{"compound": "amorphous gallium-zinc oxide (1:2 Ga:Zn)", "system": "O atom (bonded to 2 Ga and 1 Zn; 3.68 Å from the defect) at interstitial H (charge -1; as a hydroxyl; nearest metals Zn at 2.3 Å, Zn at 2.4 Å, Zn at 2.4 Å, Zn at 2.7 Å and Ga at 2.9 Å)", "method": "LAK on r²SCAN geometries", "remark": "such values missed their lab check; a learned potential made the glass; it may ionize in a larger cell; metals trap two of the electrons, and in HSE06 such forms are almost never as stable as charge +1; includes a lasting rearrangement of the glass", "¹⁷O quadrupolar coupling constant C_Q [MHz]": 4.62}